Simulation summary

| Crystal | System | Theory | Remark | Result |
|---|---|---|---|---|
| polar orthorhombic (Pca21) ZrO2 with Si on 6.25% of the cation sites | (111) film at -1% biaxial strain, one quasi-random Zr30Si2O64 cell, uniform polarization reversal with the polar and spacer layers swapping roles | r2SCAN+rVV10 | not checked against measurements | energy difference between the reversed and initial states at fixed dopant positions -0.1 meV per formula unit; Psp (half the switching charge along c) 40.7 μC cm⁻²; out-of-plane Ps 24.1 μC cm⁻² |
| low quartz (silicon(IV) oxide) | As(O) | DD-RSH-CAM | a charge may not be stable; the host's gap may be too wide; this method missed its lab check | (+2/+1) CTL above the VBM 4.26 eV; (+2/+1) CTL below the CBM 6.66 eV; (+1/0) CTL above the VBM 4.49 eV; (+1/0) CTL below the CBM 6.43 eV |
| t-HfO₂:B (P42/nmc) with 6.25% B on the cation sublattice and 1.56% charge-compensating V_O on the O sublattice | zero pressure, one Hf₃₀B₂O₆₃ SQS | DFT-r2SCAN | the same calculation in r2SCAN+rVV10 missed its lab check; the tetragonal cell is distorted, and is tetragonal only on average | energy relative to the polar o-phase (Pca2_1) 17.8 meV per formula unit |
| AlH(CH₃)₂/NiAl(110) adsorption system (Al/Ni-terminated, 12.8 Al/nm² preadsorbed) | 0.94 nm² surface supercell | rev-vdW-DF2 | - | Bader charge on the adsorbate (net) -0.27 e; ΔΦ_ads 0.08 eV; wavenumber of the stiffest harmonic adsorbate mode 3006 cm⁻¹ |